gas-phase reaction AlCl2(SMe) → AlCl2 + SMe
functional: PBE0-D3(BJ)
Al-S bond distance to the departing ligand in the reactant complex: 2.150 Å
total bond order to the leaving ligand (Wiberg-Mayer analysis): 1.07
relaxed bond force constant k_relaxed for the bond that dissociates: 245 N/m
Bader fragment charge of the leaving ligand before dissociation: -0.72 e
electronic dissociation energy to unrelaxed fragments: 367 kJ/mol

the gas-phase reaction Al(SH)3 → Al(SH)2 + SH
functional: PBE0-D3(BJ)
Al-S bond distance to the departing ligand in the reactant complex: 2.176 Å
total bond order to the leaving ligand (Wiberg-Mayer analysis): 1.03
relaxed bond force constant k_relaxed for the bond that dissociates: 225 N/m
Bader fragment charge of the leaving ligand before dissociation: -0.76 e
electronic dissociation energy to unrelaxed fragments: 388 kJ/mol

gas-phase reaction AlH2(SMe) → AlH2 + SMe
functional: PBE0-D3(BJ)
Al-S bond distance to the departing ligand in the reactant complex: 2.167 Å
total bond order to the leaving ligand (Wiberg-Mayer analysis): 1.15
relaxed bond force constant k_relaxed for the bond that dissociates: 232 N/m
Bader fragment charge of the leaving ligand before dissociation: -0.76 e
electronic dissociation energy to unrelaxed fragments: 386 kJ/mol

the gas-phase reaction AlCl2(SH) → AlCl2 + SH
functional: PBE0-D3(BJ)
Al-S bond distance to the departing ligand in the reactant complex: 2.157 Å
total bond order to the leaving ligand (Wiberg-Mayer analysis): 1.06
relaxed bond force constant k_relaxed for the bond that dissociates: 242 N/m
Bader fragment charge of the leaving ligand before dissociation: -0.73 e
electronic dissociation energy to unrelaxed fragments: 388 kJ/mol